First-principles data

r2SCAN meta-GGA gives Na2CrMoS4 (space group R-3m) a cell volume per atom of 18.3 Å^3/atom.
r2SCAN+U+rVV10 gives Fe2OBr4 (space group C2/m) a calculated density of 3.67 g/cc and an energy above the lowest-energy combination of other phases of 139 meV per atom.
r2SCAN meta-GGA gives Na2MnF4 (space group P4122) (remark: the magnetic order is undecided) a largest atomic magnetic moment of 4.19 μB, a μ_0M_s of 0.59 T and an E(lowest non-FM order) − E(FM) of 0.0 meV per magnetic atom.
DFT (PBE) gives Zr3Rh3AlSn2 (space group P-62m) a cell volume per atom of 18.6 Å^3/atom.